crystal & symmetry & theory & remark & highest zone-center phonon [cm-1] \\
\hline
AsCrF$_6$ & R-3, no. 148 & PET-OMat-S (machine-learned potential) & without LO-TO splitting & 553 \\